DFT results

At the HSE06 level, the molecular O2 interstitial defect in amorphous GaZnO (Ga/Zn = 2/1) (site adjoining a void, optimized at q = 0 to O2 of spin multiplicity 3, one O with no M–O bond, the other with a 2.49 Å bond to Zn, εF at the CBM, chemical potential set by O2 gas) (remark: a learned potential made the glass; not checked against measurements, and a related check on crystals missed; without dispersion; one site in one model) shows a formation energy (charge 0) of 0.85 eV, a formation energy (charge -1) of -0.81 eV and a formation energy (charge -2) of -2.23 eV.